| formula | space group | functional | remark | energy of mixing ΔE_mix (reference states: PbO and SrO, both in space group Pbcm) [meV per atom] |
|---|---|---|---|---|
| SrPbO2 (strontium lead oxide) | Pmc2_1 | r²SCAN+rVV10 | doubtful: the cell and its end members may not have kept one structure | 21.10 |
| SrPb3O4 (strontium lead oxide) | Pm | DFT (r2SCAN) | doubtful: it includes the strain energy of another functional's geometry | 26.34 |